DFT results

With DFT (PBEsol), we obtain for AlSc3N4 in P4/mmm, tetragonal (-1.2% uniaxial strain along [110]) a mean transverse strain of 0.261 %.
Calculations on VScBr6 in P-31m, trigonal (-1% uniaxial strain along [1-100]) with rVV10 yield a mean transverse strain of 0.216 %.
With DFT (PBEsol), we obtain for In3GaP4 in R3m (+3% uniaxial strain along [0001]) a mean transverse strain of -0.651 %.
Calculations on SbTaS2Se2 in P-6m2, hexagonal (+1% uniaxial strain along [11-20]) with PBE+D3(BJ) yield a mean transverse strain of -0.252 %.